Computed values

PBE gives an ordered Hf₀.₇₅Zr₀.₂₅N(100) slab (space group Imm2) (4.7 Å film) a work function Φ of 3.80 eV. PET-OMat-S (machine-learned potential) gives the neutral As self-interstitial (Asᵢ) in ScInAlAs₃ (space group P3m1) (24-atom cell, from the pure elements) a ΔE_f of 1.28 eV. PBEsol predicts that a neutral O vacancy defect (Vac_O) (site 2 of 12) in Li₄Nb₃Mn₃Te₂O₁₆ (space group Cm) (28-atom cell) (remark: not the ground state; doubtful: the moment doesn't fit the electron count, so bands are partly filled on this k-mesh) has a total magnetic moment per cell of 14.44 μB and a highest spin magnetic moment among all atomic sites of 4.333 μB. PBE+D3(BJ) predicts that a 2D sheet of BiSb₃Te₆ (space group Pm) (1 layer) has a cleavage energy of 0.45 J m⁻². PBE predicts that a neutral B interstitial in AlB2-type ZrB2 (space group P6/mmm) (24-atom cell, Zr-rich) has a ΔE_f of 7.72 eV. PBEsol gives a CoNiSi₂(110) slab (space group Pmm2) (6.5 Å film) a net spin moment of 0.02 Bohr magnetons per atom. PET-OMAD-S+D3(BJ) (machine-learned potential) gives a zinc-blende AlP(110) slab (space group F-43m) (9.7 Å film) a surface energy γ of 1.31 J m⁻². LDA predicts that an ordered Ga₀.₅Al₀.₅P(11-20) slab (space group P3m1) (9.7 Å film) has an electron affinity (EA) of 4.25 eV.